[SCAN] MoNbAs4 (space group Cm), uniaxial strain ε = +1.2% along [010]: average DOS within approximately ±0.2 eV of the Fermi level = 0.471 states/eV per atom
[WC] FePd (space group Pm-3m) (remark: not the ground state): average DOS within approximately ±0.2 eV of the Fermi level = 1.441 states/eV per atom, mean carrier speed at the Fermi energy = 2.776 10⁵ m/s, DOS spin polarization near E_F = -84.46 %, largest single-site spin moment (m_max) = 3.075 μ_B; vs experiment: FePd (P4/mmm): ordered moment 2.9 μB (for Fe, neutron diffraction)
[GGA-PBEsol] Ni2HfSrSb2 (space group R3m), uniaxial strain ε = +2% along [1-100]: average DOS within approximately ±0.2 eV of the Fermi level = 0.192 states/eV per atom, E_strained − E_unstrained = 3.137 meV atom⁻¹, longitudinal stress in uniaxial tension (+) or compression (−) = 2.451 GPa
[GGA-PBE] Ni2H (space group R-3m), under uniaxial strain of +1% in the [0001] direction, other dimensions fixed: average DOS within approximately ±0.2 eV of the Fermi level = 1.177 states/eV per atom, mean carrier speed at the Fermi energy = 2.140 10⁵ m/s, DOS spin polarization near E_F = -54.18 %, largest single-site spin moment (m_max) = 0.220 μ_B, E_strained − E_unstrained = 0.774 meV atom⁻¹, longitudinal stress in uniaxial tension (+) or compression (−) = 3.088 GPa
[GFN1-xTB (tight binding)] WSi3C4 (space group P3m1): average DOS within approximately ±0.2 eV of the Fermi level = 0.242 states/eV per atom
[vdW-DF2] TaW4N5 (space group I4/m), at 3 gigapascals: average DOS within approximately ±0.2 eV of the Fermi level = 0.415 states/eV per atom
[LDA] SnTiS2Se2 (space group P2/m): average DOS within approximately ±0.2 eV of the Fermi level = 0.278 states/eV per atom
[LAK] NbAlCr2Te6 (space group R3): average DOS within approximately ±0.2 eV of the Fermi level = 0.265 states/eV per atom, DOS spin polarization near E_F = -75.89 %, largest single-site spin moment (m_max) = 2.996 μ_B